wurtzite aluminum nitride in #186, Si–vacancy defect pair (Si_Al–v_Al), charge 0, spin 1, about C1 symmetry, nucleus: Al with 4 N at 1.87 to 1.89 Å, 3.79 Å from the atom with the most spin, mean of 2 alike by HSE (remark: the isotropic part lacks core polarization) → smallest-magnitude principal value of the ²⁷Al hyperfine tensor -12.8 MHz, aluminum-27 A-tensor principal value ranked second by magnitude -14.4 MHz, largest-magnitude principal component of A(²⁷Al) -14.6 MHz